Simulation summary

Calculations on ScMnAl [Amm2] with r²SCAN yield a saturation magnetization of 0.32 T and a spin polarization P at the Fermi energy of 1 %.

With r²SCAN, we obtain for Pt2AsTe [P-6m2] an ωp of 6.34 eV, an rms electron group velocity at EF of 7.05 ×10⁵ m/s, a product of resistivity and mean free path of 9.45 ×10⁻¹⁶ Ω m², a min. plasma freq. of 6.03 eV, an ωp,max of 6.92 eV and a resistivity × MFP along the best axis of 8.00 ×10⁻¹⁶ Ω m².